Simulation summary

When the transition state of the gas-phase ligand exchange InHCl2 + SiH4 → InH2Cl + SiH3Cl (singlet path) is calculated with ωB97X-D3(BJ), the Si···Cl separation in the nascent bond is 2.38 Å and the Mayer bond order of the developing silicon–chlorine bond is 0.63.
When the reactant complex of the gas-phase ligand exchange RhCl3 + Si(CH3)3(N(CH3)2) → Rh(N(CH3)2)Cl2 + SiCl(CH3)3 (spin multiplicity 1) is calculated with ωB97X-D3(BJ), the Si-Cl bond distance (bond that forms during the reaction) is 3.57 Å and the MBO(Si–Cl) for the bond formed during the reaction is 0.03.